Calculated properties

When Si3N2O3 (No. 63) is calculated with r²SCAN (remark: doubtful: it relaxed to a cell whose proportions differ from the given one's by over 8%), the hole mass (harmonic mean over directions) is 1.015 m_e, the shear modulus (Hill average) is 130.3 GPa, the Young's modulus (Hill average) is 327.4 GPa, the Poisson's ratio (Hill average) is 0.257 and the longitudinal speed of sound in a polycrystal is 10.42 km/s. We ran mBJ on BaZrN2O8 (No. 164) (remark: doubtful) and found that its hole mass (harmonic mean over directions) is 3.140 m_e. We ran r²SCAN+D3(BJ) on InGaS2 (R3m) and found that its hole mass (harmonic mean over directions) is 0.400 m_e. We ran r²SCAN on Mg5S3Te2 (Imm2) and found that its hole mass (harmonic mean over directions) is 0.603 m_e and its highest zone-centre vibration of the computed cell is 366.1 cm⁻¹. We ran LDA on CsAgBr2 (No. 166) (remark: doubtful) and found that its hole mass (harmonic mean over directions) is 1.022 m_e. When RbNa2H2F (No. 139) is calculated with optB88-vdW, the hole mass (harmonic mean over directions) is 1.101 m_e. When Cu2CdHfSe2Te2 (No. 42) is calculated with r²SCAN+D3(BJ) (remark: doubtful), the hole mass (harmonic mean over directions) is 0.603 m_e. We ran LDA on K2PtS2 (No. 36) and found that its hole mass (harmonic mean over directions) is 1.667 m_e.